Q: What does r2SCAN+rVV10 give for one H atom on free-standing graphene with a Stone-Wales defect (at the transition state for passing through) (remark: bonds of the sheet break open)?
A: The perpendicular distance to the sheet mid-plane is 0.01 Å, the H Bader charge is 0.08 e, the PAW-sphere magnetic moment of H is 0.01 Bohr magnetons, the nearest-neighbor distance from guest H to sheet C is 1.04 Å, the maximum displacement of the membrane atoms is 1.11 Å and the distortion energy of the sheet is 4.30 eV.